DFT results

Calculations on the model's 4 As atoms bonded to two Ga, one Al and one In in the In0.5Ga0.5As in a stack of Al2O3 on (110) In0.5Ga0.5As with PBEsol on HSE06 geometries (remark: atoms' shifts narrowly missed their lab check; one small model of the interface; the alloy is an ordered stand-in) yield a mean initial-state ΔBE(As 3d) relative to the In0.5Ga0.5As interior average of -0.09 eV, a minimum initial-state ΔBE(As 3d) vs. mean line in the In0.5Ga0.5As interior of -0.43 eV and a highest initial-state As 3d core-level shift with respect to the mean in the In0.5Ga0.5As interior of 0.09 eV.

Calculations on the model's 2 As atoms bonded to three Ga and one H in the GaAs in a stack of HfO2 on GaAs(110) with PBEsol on HSE06 geometries (remark: atoms' shifts narrowly missed their lab check; one small model of the interface) yield a mean initial-state ΔBE(As 3d) relative to the GaAs interior average of 0.22 eV, a minimum initial-state ΔBE(As 3d) vs. mean line in the GaAs interior of 0.15 eV and a highest initial-state As 3d core-level shift with respect to the mean in the GaAs interior of 0.29 eV.